{"compound": "Fm-3m RbI(100) on R-3m RbTmO2(0001), fit 3", "method": "r2SCAN+rVV10 with HSE06 band edges", "remark": "4f levels left out", "valence band offset Ev(RbI) − Ev(RbTmO2) [eV]": -3.60, "conduction band offset Ec(RbI) − Ec(RbTmO2) [eV]": -4.11}
{"compound": "Fm-3m PbTe(100) on P-4m2 CdZnTe2(100) [zincblende (110)]", "method": "r2SCAN+rVV10 with HSE06 band edges", "valence band offset Ev(PbTe) − Ev(CdZnTe2) [eV]": 0.130, "conduction band offset Ec(PbTe) − Ec(CdZnTe2) [eV]": -1.01}
{"compound": "TiN (001) coating on MgO (001)", "method": "r2SCAN+rVV10", "metal–substrate distance [Å]": 2.96}
{"compound": "KCl (100) on a HgI2 (001) substrate", "method": "r2SCAN+rVV10 with HSE06 band edges", "valence band offset Ev(KCl) − Ev(HgI2) [eV]": -1.21, "conduction band offset Ec(KCl) − Ec(HgI2) [eV]": 3.62}
{"compound": "AlNbO4 (20-1) deposited on SrN2O6 (100)", "method": "r2SCAN+rVV10", "separation work [J/m2]": 0.342, "shortest distance across the interface [Å]": 2.27, "interface dipole [eV]": -0.129}
{"compound": "Fddd TiGe2(111) on P63mc AlN(10-10)", "method": "r2SCAN+rVV10 with HSE06 band edges", "remark": "this method failed a lab check: a barrier's change between two metals on one substrate", "electron Schottky barrier [eV]": 2.33, "hole Schottky barrier [eV]": 3.32}
{"compound": "Sn3Zn3Hg4Tl2O16(101)", "space_group": "P2", "method": "r²SCAN", "specific surface energy [J/m2]": 1.0}
{"compound": "PbSe (110) on a ferroelectric orthorhombic ZrO2 (110) substrate", "method": "r2SCAN+rVV10 with HSE06 band edges", "valence band offset Ev(PbSe) − Ev(ZrO2) [eV]": 3.00, "conduction band offset Ec(PbSe) − Ec(ZrO2) [eV]": -2.19}
{"compound": "SrO (100) deposited on GeAsSe (001)", "method": "r2SCAN+rVV10", "separation work [J/m2]": 0.353, "shortest distance across the interface [Å]": 3.30, "interface dipole [eV]": -0.398}
{"compound": "HfSe3 (101) deposited on PdSe (001)", "method": "r2SCAN+rVV10", "separation work [J/m2]": 0.642, "shortest distance across the interface [Å]": 2.45, "interface dipole [eV]": -0.129}
{"compound": "LiCl (100) deposited on hexagonal BN (0001)", "method": "r2SCAN+rVV10", "separation work [J/m2]": 0.262, "shortest distance across the interface [Å]": 3.43, "interface dipole [eV]": 0.0893}
{"compound": "P6/mmm TiB2(10-12) on P63/mmc NiSb(10-11)", "method": "r2SCAN+rVV10", "separation work [J/m2]": 3.88, "shortest distance across the interface [Å]": 2.00, "contact potential difference (CPD) [eV]": -1.02}
{"compound": "Fm-3m BaO(100) on Fm-3m MgO(100)", "method": "r2SCAN+rVV10", "separation work [J/m2]": 0.470, "shortest distance across the interface [Å]": 2.14, "interface dipole [eV]": -1.02}
{"compound": "film of amorphous Hf0.8Ti0.2O2 on GaN", "method": "r2SCAN with hybrid band edges", "remark": "a learned potential made the glass; this method failed a lab check: barrier for electrons", "conduction band offset Ec(Hf0.8Ti0.2O2) − Ec(GaN) [eV]": 1.26}
{"compound": "trigonal La2O3 (01-11) deposited on GaGeTe (0001), coincidence cell 2", "method": "r2SCAN+rVV10", "separation work [J/m2]": 0.346, "shortest distance across the interface [Å]": 3.25, "interface dipole [eV]": -0.165}
{"compound": "Fm-3m NaF(100) on Pmn21 Te2SO7(010)", "method": "r2SCAN+rVV10", "separation work [J/m2]": 0.121, "shortest distance across the interface [Å]": 2.38, "interface dipole [eV]": -0.0825}
{"compound": "Ru (10-10)/monolayer MoSi2N4 contact", "method": "r2SCAN+rVV10", "energy per unit area to separate the interface into unrelaxed slabs [J/m2]": 0.568, "interlayer spacing at the contact [Å]": 2.73, "contact work function [eV]": 4.88, "VL shift on addition of the two-dimensional layer [eV]": -1.23}
{"compound": "TaVCr intermetallic", "space_group": "P4_122", "method": "GGA-PBEsol", "compression modulus [GPa]": 238}
{"compound": "ScSi/BeTe (001) interface", "method": "r²SCAN", "areal energy density of the interface [J/m2]": 0.250}
{"compound": "P42/mnm MgF2(100) on Pa-3 MgSe2(100)", "method": "r2SCAN+rVV10", "separation work [J/m2]": 0.712, "shortest distance across the interface [Å]": 2.04, "interface dipole [eV]": -0.181}
{"compound": "Cr (110) coating on NaTaO3 (120)", "method": "r2SCAN+rVV10", "metal–substrate distance [Å]": 1.22}
{"compound": "tungsten oxide (WO3)", "space_group": "P31m", "method": "r²SCAN", "E_f [eV atom⁻¹]": -2.3, "experiment": "WO3 (yellow, P21/c): formation enthalpy = -840 kJ/mol (298 K)"}
{"compound": "CoNi intermetallic", "space_group": "Pmma", "method": "r²SCAN", "E_f [eV atom⁻¹]": 0.0}
{"compound": "P-3m1 MgI2(01-11) on Fddd Sc2Se3(001)", "method": "r2SCAN+rVV10 with HSE06 band edges", "valence band offset Ev(MgI2) − Ev(Sc2Se3) [eV]": -1.57, "conduction band offset Ec(MgI2) − Ec(Sc2Se3) [eV]": 1.32}
{"compound": "Ir (100) deposited on LiH (100), coincidence cell 2", "method": "r2SCAN+rVV10", "remark": "this method failed a lab check: work of separation", "separation work [J/m2]": 3.49}
{"compound": "Sb2S3 (100) deposited on Bi2S3 (100)", "method": "r2SCAN+rVV10", "separation work [J/m2]": 0.517, "shortest distance across the interface [Å]": 3.26, "interface dipole [eV]": 0.00176}
{"compound": "W(110) on CaTiO3(100) (orthorhombic perovskite structure)", "method": "r2SCAN+rVV10", "remark": "this method failed a lab check: a work of adhesion's change between two substrates", "ideal work of separation (W_sep) [J/m2]": 2.03, "work of adhesion (capped at twice the metal surface energy) [J/m2]": 2.03, "equilibrium contact angle [deg]": 119}
{"compound": "Pm-3m TiRe(100) on Fm-3m CaO(100)", "method": "r2SCAN+rVV10", "remark": "this method failed a lab check: work of separation", "separation work [J/m2]": 1.51}
{"compound": "Pt (110)/monolayer MoSi2N4 contact", "method": "r2SCAN+rVV10", "energy per unit area to separate the interface into unrelaxed slabs [J/m2]": 0.747, "interlayer spacing at the contact [Å]": 2.38, "contact work function [eV]": 5.36, "VL shift on addition of the two-dimensional layer [eV]": -1.43}
{"compound": "IrAl3 intermetallic", "space_group": "P6_3/mmc", "method": "r²SCAN", "−ΔE for reaction with Mg(s) [eV per Mg atom]": 0.00, "first-step magnesium uptake by weight of starting material [%]": 0.0}
{"compound": "TiO2 (112) (I4_1/amd) deposited on Si (100)", "method": "r2SCAN+rVV10", "separation work [J/m2]": 1.38, "shortest distance across the interface [Å]": 1.70, "interface dipole [eV]": 0.128}
{"compound": "NbAu2 (10-10) deposited on cubic ZnS (110)", "method": "r2SCAN+rVV10", "shortest distance across the interface [Å]": 2.41, "interface dipole [eV]": -0.617}